Simulation summary

A neutral vacancy on the Al sublattice in tetragonal Al2AsPO8 (space group I-4) (24-atom cell) was studied in DFT-PBEsol, where its net spin magnetisation per cell equals 2.997 Bohr magnetons and its largest atomic spin magnetic moment equals 0.622 Bohr magnetons.

monoclinic ordered Zr0.5Ti0.5Si (space group P2_1/m) was studied in DFT-PBEsol (remark: without LO-TO splitting), where its highest-frequency Γ mode without LO–TO splitting equals 428 cm⁻¹.

Substitutional Al on the Ga site (site 3 of 3) in rhombohedral ordered In0.5Ga1.5O3 (space group R3) (1 in 12) was studied in DFT-PBEsol, where its calculated largest gap near EF equals 2.226 eV and its calculated gap between the highest occupied and lowest unoccupied levels equals 2.226 eV. When In0.5Ga1.5O3 (alloy) is measured, the band gap is 4.55 eV (PLD film).

trigonal MnFeTe2 (space group P-3m1) was studied in PET-OMat-S (machine-learned potential), where its bulk modulus equals 54 GPa.

triclinic Si3GeN4O2 (space group P1) was studied in DFT-HSE06 (remark: doubtful: it includes the strain energy of another functional's geometry), where its enthalpy of mixing ΔH_mix from the Cmc21 end members Si2N2O and Ge2N2O equals 2.178 meV/atom.

Within DFT-HSE06, a (010)-oriented monoclinic ordered Sn0.25Ge0.75Te surface (space group Cm) (6.3 Å film) is found to have a calculated min. direct gap of 0.885 eV.

The (110) face of silicon (Si) (9.6 Å film, hydrogen-capped) was studied in DFT-PBEsol, where its E_vac − E_VBM equals 4.68 eV.

a (100)-oriented tetragonal SrZnPF surface (space group P4/nmm) (6.1 Å film) was studied in DFT-PBE, where its mean nearest-neighbour (NN) spacing equals 2.388 Å, its film thickness measured between the outermost atomic centers equals 4.338 Å and its shortest interatomic distance d_min equals 2.312 Å.

Within HSE06@PBE, a (11-20)-oriented trigonal ordered Si0.5Ge0.5 surface (space group P3m1) (5.9 Å film, hydrogen-capped) is found to have an electron affinity (EA) of 2.96 eV.

Within DFT-r2SCAN, a (100)-oriented tetragonal hafnium oxide surface (5.3 Å film) (remark: doubtful: it includes the strain energy of another functional's geometry) is found to have a surface energy per unit area of 2.05 J/m2.

Within PBE+D3(BJ), rhombohedral TlGaGe2Te2 (space group R3m) is found to have a lattice parameter a of 4.164 Å, a lattice constant c of 35.39 Å, a density of 6.324 g cm⁻³, a mean nearest-neighbour (NN) spacing of 2.614 Å and an average interlayer distance d of 11.80 Å.

Substitutional Sb on the Sn site in Ti2CSn MAX phase (1 in 8) was studied in DFT-PBE, where its ΔE_sub equals 0.17 eV.

Within DFT (LDA), a (110)-oriented tetragonal CoPt3Ni2 surface (space group P4/mmm) (3.8 Å film) is found to have a work function Φ of 5.59 eV.

Within PET-MAD-S 1.6 (machine-learned potential), a (11-20)-oriented trigonal MgHgZnS3 surface (space group P3m1) (4.0 Å film) is found to have a surface energy per unit area of 0.29 J/m2.

Within PBE+D3, γ-gallium selenide is found to have a reciprocal of the direction-averaged inverse hole effective mass of 0.258 m₀. As measured, GaSe (phase not stated) has a hole mass of 0.5 m_e (density-of-states, approximate value, p-type, Hall constant).

Within DFT-PBE, the (10-10) face of hexagonal zirconium nitride (ZrN) (space group P6_3/mmc) (5.5 Å film) is found to have a work function Φ of 3.91 eV. Experimentally, ZrN (Fm-3m) has a work function of 3.9 eV.

Within DFT-PBEsol, TaNbCN (space group P3m1) is found to have an electronic DOS in a window of about ±0.4 eV centered on the Fermi energy of 0.491 states/eV per atom.

Cd substituting for Zn in Ba2ZnSb2 (space group C2/c) (1 in 6) was studied in MACE-MPA-0 (machine-learned potential), where its ΔE_sub equals 0.12 eV.

A neutral I vacancy (8-fold site) in Li4SrSe2I2 (space group P4/mmm) (36-atom cell) was studied in DFT-PBEsol, where its average outward relaxation of the first-neighbor shell around the defect equals -0.040 Å and its maximum host-atom displacement Δr_max equals 0.059 Å.

Within revPBE, a (10-10)-oriented rhombohedral AlCu surface (space group R-3m) (4.8 Å film) is found to have a work function Φ of 4.14 eV.

Within PET-MAD-S 1.6 (machine-learned potential), the (001) face of cubic sodium hexafluorophosphate (NaPF6) (space group Fm-3m) (3.9 Å film) is found to have a surface energy per unit area of 0.17 J/m2.

Within MACE-MPA-0 (machine-learned potential), substitutional Hf on the Nb site in trigonal NbMoCN (space group P3m1) (1 in 9) is found to have a ΔE_sub of -0.73 eV.

Within DFT-PBEsol, a neutral vacancy on the P sublattice in rhombohedral FePO3 (space group R3m) (40-atom cell, from the pure elements) is found to have an E_form of 4.10 eV.

The (001) surface of ThGe2 (space group Cmcm) (6.0 Å film) was studied in PET-MAD-S 1.6 (machine-learned potential), where its surface energy per unit area equals 1.14 J/m2.